Computed values

crystal; theory; remark; result
the reaction cyclo[C(CCH2)CHCH(O)CHCHCH]* + O* → cyclo[C(CCH)CHCH(O)CHCHCH]* + OH* on Mo(111); harmonic transition-state theory on RPBE//rev-vdW-DF2; -; "log10 of the forward rate constant in s⁻¹ (200 °C, per site at unit coverages) 4.6; log10 of the forward rate constant in s⁻¹ (300 °C, per site at unit coverages) 6.1; log10 of the forward rate constant in s⁻¹ (400 °C, per site at unit coverages) 7.2; log10 of the backward rate constant in s⁻¹ (300 °C, per site at unit coverages) 6.7"
CH₃C(C)CH(ads) → CH₃CC(ads) + CH(ads) on Ru(10-11); harmonic transition-state theory on rev-vdW-DF2; this method missed its lab check on barriers; "log10 of the forward rate constant in s⁻¹ (200 °C) 7.0; log10 of the forward rate constant in s⁻¹ (300 °C) 8.0; log10 of the forward rate constant in s⁻¹ (400 °C) 8.8; log10 of the backward rate constant in s⁻¹ (300 °C, per site at unit coverages) 1.6"